Mg3CaSr2 [P4/mmm, tetragonal] | r2SCAN meta-GGA | resistivity–mean free path product along the worst axis: 14.5 ×10⁻¹⁶ Ω m²
TaV5Cr6 [Cmmm] | r2SCAN meta-GGA | resistivity–mean free path product along the worst axis: 9.66 ×10⁻¹⁶ Ω m² | transport spin polarization Pt: -15 %
Au2FeLa6 [P2_1/c, monoclinic] | r2SCAN meta-GGA | resistivity–mean free path product along the worst axis: 36.5 ×10⁻¹⁶ Ω m²
Hf2AsSe2 [R-3m, rhombohedral] | r²SCAN+rVV10 | resistivity–mean free path product along the worst axis: 215 ×10⁻¹⁶ Ω m²
Yb4As2O [I4/mmm] | r2SCAN meta-GGA | resistivity–mean free path product along the worst axis: 338 ×10⁻¹⁶ Ω m²
Pd6Ni2Mn [C2/m, monoclinic] | r2SCAN meta-GGA | resistivity–mean free path product along the worst axis: 16.5 ×10⁻¹⁶ Ω m² | transport spin polarization Pt: 55 %
CaGa4Al2 [Cmcm] | r2SCAN meta-GGA | resistivity–mean free path product along the worst axis: 45.4 ×10⁻¹⁶ Ω m²
ScPd4Sn [C2/m] | r2SCAN meta-GGA | resistivity–mean free path product along the worst axis: 17.1 ×10⁻¹⁶ Ω m²
Zn3NpP3 [P6_3/mmc, hexagonal] | r2SCAN meta-GGA | resistivity–mean free path product along the worst axis: 934 ×10⁻¹⁶ Ω m² | transport spin polarization Pt: 100 %
Pt4MoV [P4/mmm, tetragonal] | r2SCAN meta-GGA | resistivity–mean free path product along the worst axis: 33.0 ×10⁻¹⁶ Ω m²
Sn3Pr5 [P6_3/mcm, hexagonal] | r2SCAN meta-GGA | resistivity–mean free path product along the worst axis: 51.8 ×10⁻¹⁶ Ω m² | transport spin polarization Pt: 38 %
MoWSi4 [P4/mmm, tetragonal] | r2SCAN meta-GGA | resistivity–mean free path product along the worst axis: 59.9 ×10⁻¹⁶ Ω m²
CrAs4 [C2/c] | r2SCAN meta-GGA | resistivity–mean free path product along the worst axis: 48.9 ×10⁻¹⁶ Ω m²
Al3NiLa [I4mm, tetragonal] | r2SCAN meta-GGA | resistivity–mean free path product along the worst axis: 14.5 ×10⁻¹⁶ Ω m²
TaPbSe2 [P-6m2, hexagonal] | r2SCAN meta-GGA | resistivity–mean free path product along the worst axis: 52.2 ×10⁻¹⁶ Ω m²
MgAu8Ga2 [P-1] | r2SCAN meta-GGA | resistivity–mean free path product along the worst axis: 18.4 ×10⁻¹⁶ Ω m²